At the r2SCAN+D4+SOC level, Xe in Fmmm shows an energy relative to the face-centred cubic (fcc) structure of 20.40 meV atom⁻¹. According to PET-MAD-S 1.6+D3(BJ) (machine-learned potential), cubic Kr in #229 has an energy relative to the face-centred cubic (fcc) structure of -3.00 meV atom⁻¹. According to LDA, cubic Rn in #225 (R-3m symmetry prior to optimization) has an energy relative to the face-centred cubic (fcc) structure of 0.03 meV atom⁻¹ and a VRH Poisson's ratio of 0.289. According to LDA, Ru (remark: doubtful: it includes the strain energy of another functional's geometry) has an energy relative to the face-centred cubic (fcc) structure of -117.3 meV atom⁻¹. At the HSEsol level, bcc Ar in Im-3m (remark: doubtful: it includes the strain energy of another functional's geometry) shows an energy relative to the face-centred cubic (fcc) structure of 1.83 meV atom⁻¹. According to RPA@r2SCAN, hexagonal close-packed Pt (remark: doubtful: it includes the strain energy of another functional's geometry) has an energy relative to the face-centred cubic (fcc) structure of 72.21 meV atom⁻¹. According to MEAM (force field), orthorhombic Rh in #63 has an energy relative to the face-centred cubic (fcc) structure of 133.9 meV atom⁻¹.